DFT results

r2SCAN+rVV10 gives Ba2 Mg1 P2 (space group Cmc2_1, orthorhombic) a Ba a-axis RMS displacement at 298 K of 0.101 angstrom, a root mean square displacement (RMSD) of Ba along the crystallographic b axis at 298 K of 0.107 angstrom, a 298 K rms displacement ⟨u_c²⟩^(1/2) of barium atoms of 0.105 angstrom, a Mg a-axis RMS displacement at 298 K of 0.095 angstrom, a root mean square displacement (RMSD) of Mg along the crystallographic b axis at 298 K of 0.108 angstrom and a 298 K rms displacement ⟨u_c²⟩^(1/2) of magnesium atoms of 0.115 angstrom.
DFT (r2SCAN) gives Y7ScO12 (space group C2/c) an Y a-axis RMS displacement at 298 K of 0.063 angstrom, a root mean square displacement (RMSD) of Y along the crystallographic b axis at 298 K of 0.062 angstrom, a 298 K rms displacement ⟨u_c²⟩^(1/2) of yttrium atoms of 0.062 angstrom, a Sc a-axis RMS displacement at 298 K of 0.065 angstrom, a root mean square displacement (RMSD) of Sc along the crystallographic b axis at 298 K of 0.067 angstrom and a 298 K rms displacement ⟨u_c²⟩^(1/2) of scandium atoms of 0.066 angstrom.
r2SCAN+U predicts that F4 Mn1 Zn1 (space group P2_1/c, monoclinic) has a F a-axis RMS displacement at 298 K of 0.116 angstrom, a root mean square displacement (RMSD) of F along the crystallographic b axis at 298 K of 0.122 angstrom and a 298 K rms displacement ⟨u_c²⟩^(1/2) of fluorine atoms of 0.116 angstrom.
r2SCAN+rVV10 predicts that As1 In1 Sr1 (space group Pnma, orthorhombic) has an As a-axis RMS displacement at 298 K of 0.098 angstrom, a root mean square displacement (RMSD) of As along the crystallographic b axis at 298 K of 0.130 angstrom and a 298 K rms displacement ⟨u_c²⟩^(1/2) of arsenic atoms of 0.099 angstrom.
DFT (r2SCAN) predicts that monoclinic NaSbS2 (space group C2/c) has a S a-axis RMS displacement at 298 K of 0.125 angstrom, a root mean square displacement (RMSD) of S along the crystallographic b axis at 298 K of 0.152 angstrom and a 298 K rms displacement ⟨u_c²⟩^(1/2) of sulfur atoms of 0.115 angstrom.
DFT (r2SCAN) predicts that La3SbO7 (space group Cmcm) has a La a-axis RMS displacement at 298 K of 0.070 angstrom, a root mean square displacement (RMSD) of La along the crystallographic b axis at 298 K of 0.092 angstrom, a 298 K rms displacement ⟨u_c²⟩^(1/2) of lanthanum atoms of 0.068 angstrom, a Sb a-axis RMS displacement at 298 K of 0.055 angstrom, a root mean square displacement (RMSD) of Sb along the crystallographic b axis at 298 K of 0.061 angstrom and a 298 K rms displacement ⟨u_c²⟩^(1/2) of antimony atoms of 0.052 angstrom.
r2SCAN+rVV10 predicts that Ca1 Ga2 Te4 (space group Cccm, orthorhombic) has a Ca a-axis RMS displacement at 298 K of 0.160 angstrom, a root mean square displacement (RMSD) of Ca along the crystallographic b axis at 298 K of 0.138 angstrom, a 298 K rms displacement ⟨u_c²⟩^(1/2) of calcium atoms of 0.130 angstrom, a Ga a-axis RMS displacement at 298 K of 0.096 angstrom, a root mean square displacement (RMSD) of Ga along the crystallographic b axis at 298 K of 0.121 angstrom and a 298 K rms displacement ⟨u_c²⟩^(1/2) of gallium atoms of 0.122 angstrom.
DFT (r2SCAN) gives H1 Na2 O5 P1 Zn1 (space group P2_1/c, monoclinic) a Na a-axis RMS displacement at 298 K of 0.128 angstrom, a root mean square displacement (RMSD) of Na along the crystallographic b axis at 298 K of 0.137 angstrom, a 298 K rms displacement ⟨u_c²⟩^(1/2) of sodium atoms of 0.131 angstrom, a Zn a-axis RMS displacement at 298 K of 0.099 angstrom, a root mean square displacement (RMSD) of Zn along the crystallographic b axis at 298 K of 0.100 angstrom and a 298 K rms displacement ⟨u_c²⟩^(1/2) of zinc atoms of 0.103 angstrom.
r2SCAN+rVV10 gives Br6 Pb2 Pd1 (space group P2_1/c, monoclinic) a Br a-axis RMS displacement at 298 K of 0.138 angstrom, a root mean square displacement (RMSD) of Br along the crystallographic b axis at 298 K of 0.152 angstrom and a 298 K rms displacement ⟨u_c²⟩^(1/2) of bromine atoms of 0.161 angstrom.
r2SCAN+rVV10 gives N2 O6 Pt1 (space group P2_1/c, monoclinic) a Pt a-axis RMS displacement at 298 K of 0.109 angstrom, a root mean square displacement (RMSD) of Pt along the crystallographic b axis at 298 K of 0.090 angstrom, a 298 K rms displacement ⟨u_c²⟩^(1/2) of platinum atoms of 0.078 angstrom, a N a-axis RMS displacement at 298 K of 0.114 angstrom, a root mean square displacement (RMSD) of N along the crystallographic b axis at 298 K of 0.101 angstrom and a 298 K rms displacement ⟨u_c²⟩^(1/2) of nitrogen atoms of 0.091 angstrom.
r2SCAN+rVV10 predicts that Cs1 Fe2 Se3 (space group Cmcm, orthorhombic) has a Se a-axis RMS displacement at 298 K of 0.132 angstrom, a root mean square displacement (RMSD) of Se along the crystallographic b axis at 298 K of 0.145 angstrom and a 298 K rms displacement ⟨u_c²⟩^(1/2) of selenium atoms of 0.113 angstrom.
DFT (r2SCAN) predicts that Ca1 Cd2 O4 Rb2 (space group C2/m, monoclinic) has a Rb a-axis RMS displacement at 298 K of 0.110 angstrom, a root mean square displacement (RMSD) of Rb along the crystallographic b axis at 298 K of 0.118 angstrom, a 298 K rms displacement ⟨u_c²⟩^(1/2) of rubidium atoms of 0.120 angstrom, a Ca a-axis RMS displacement at 298 K of 0.098 angstrom, a root mean square displacement (RMSD) of Ca along the crystallographic b axis at 298 K of 0.086 angstrom and a 298 K rms displacement ⟨u_c²⟩^(1/2) of calcium atoms of 0.093 angstrom.
r2SCAN+rVV10 gives fangite (Tl3AsS4) a S a-axis RMS displacement at 298 K of 0.147 angstrom, a root mean square displacement (RMSD) of S along the crystallographic b axis at 298 K of 0.171 angstrom and a 298 K rms displacement ⟨u_c²⟩^(1/2) of sulfur atoms of 0.157 angstrom.
DFT (r2SCAN) gives Ga1 Ho3 O6 (space group Cmc2_1, orthorhombic) a Ho a-axis RMS displacement at 298 K of 0.062 angstrom, a root mean square displacement (RMSD) of Ho along the crystallographic b axis at 298 K of 0.064 angstrom, a 298 K rms displacement ⟨u_c²⟩^(1/2) of holmium atoms of 0.061 angstrom, a Ga a-axis RMS displacement at 298 K of 0.073 angstrom, a root mean square displacement (RMSD) of Ga along the crystallographic b axis at 298 K of 0.066 angstrom and a 298 K rms displacement ⟨u_c²⟩^(1/2) of gallium atoms of 0.057 angstrom.
r2SCAN+rVV10 predicts that As2 K2 Pd1 (space group Cmcm, orthorhombic) has an As a-axis RMS displacement at 298 K of 0.132 angstrom, a root mean square displacement (RMSD) of As along the crystallographic b axis at 298 K of 0.142 angstrom and a 298 K rms displacement ⟨u_c²⟩^(1/2) of arsenic atoms of 0.127 angstrom.
r2SCAN+U gives ZnCoF6 (space group R-3) a 298 K rms displacement ⟨u_c²⟩^(1/2) of zinc atoms of 0.088 angstrom, a √⟨u_⊥c²⟩ of Zn at 298 K of 0.092 angstrom, a 298 K rms displacement ⟨u_c²⟩^(1/2) of cobalt atoms of 0.073 angstrom, a √⟨u_⊥c²⟩ of Co at 298 K of 0.078 angstrom, a 298 K rms displacement ⟨u_c²⟩^(1/2) of fluorine atoms of 0.109 angstrom and a √⟨u_⊥c²⟩ of F at 298 K of 0.107 angstrom.